gaseous HfH(vinyl)3⁺, doublet, rearranged, cation of: hydridotrivinylhafnium
functional: ωB97X-D3(BJ)
minimum Hf-C distance: 2.140 Å

gaseous Hf(MeCp)2Me⁺, singlet, cation of: methylbis(methylcyclopentadienyl)hafnium
functional: ωB97X-D3(BJ)
smallest hafnium–carbon internuclear separation (central atom to ligand): 2.221 Å
longest Hf–C distance from the central atom to a ligand: 2.468 Å
smallest C-Hf-MeCp angle: 110 degrees
largest C-Hf-MeCp angle: 111 degrees
MeCp-Hf-MeCp angle: 138 degrees

gaseous HfCpMe2, name: (cyclopentadienyl)dimethylhafnium
functional: ωB97X-D3(BJ)
smallest hafnium–carbon internuclear separation (central atom to ligand): 2.239 Å
longest Hf–C distance from the central atom to a ligand: 2.551 Å
C–Hf–C angle: 115 degrees
min ∠(C–Hf–Cp): 116 degrees
largest C–Hf–Cp(centroid) angle: 129 degrees

gaseous HfCp(NMe2)2⁺, singlet, cation of: (cyclopentadienyl)bis(dimethylamido)hafnium
functional: ωB97X-D3(BJ)
smallest hafnium–carbon internuclear separation (central atom to ligand): 2.439 Å
longest Hf–C distance from the central atom to a ligand: 2.504 Å
smallest hafnium–nitrogen internuclear separation (central atom to ligand): 1.978 Å
longest Hf–N distance from the central atom to a ligand: 2.011 Å
lowest value of ∠Cp_cent–Hf–N: 112 degrees
widest Cp-Hf-N bond angle: 122 degrees

gaseous HfCp2(OiPr)2
functional: PBE0-D3(BJ)
shortest Hf-C bond in the coordination sphere of the central atom: 2.523 Å
longest center-to-ligand Hf-C distance: 2.547 Å
central-atom-to-ligand Hf-O distance: 1.950 Å
intrinsic atomic orbital partial charge on the central hafnium: 1.42 e
Q_Bader of the central Hf: 2.43 e

gaseous HfCp2F2, name: bis(cyclopentadienyl)difluorohafnium
functional: ωB97X-D3(BJ)
smallest hafnium–carbon internuclear separation (central atom to ligand): 2.507 Å
longest Hf–C distance from the central atom to a ligand: 2.526 Å
Hf–F distance (center to ligand): 1.947 Å
Cnt–Hf–Cnt angle (Cnt = cyclopentadienyl centroid): 130 degrees
angle subtended at Hf by the cyclopentadienyl ring centre and the F atom: 106 degrees
F–Hf–F angle: 100 degrees

gaseous HfCpF⁻, doublet, anion of: (cyclopentadienyl)fluorohafnium
functional: ωB97X-D3(BJ)
smallest hafnium–carbon internuclear separation (central atom to ligand): 2.489 Å
longest Hf–C distance from the central atom to a ligand: 2.612 Å
Hf–F distance: 1.959 Å
angle subtended at Hf by the cyclopentadienyl ring centre and the F atom: 176 degrees

gaseous HfCpMe3⁺, doublet, cation of: (cyclopentadienyl)trimethylhafnium
functional: ωB97X-D3(BJ)
smallest hafnium–carbon internuclear separation (central atom to ligand): 2.179 Å
longest Hf–C distance from the central atom to a ligand: 2.521 Å
C–Hf–C angle: 103 degrees
min ∠(C–Hf–Cp): 114 degrees
largest C–Hf–Cp(centroid) angle: 119 degrees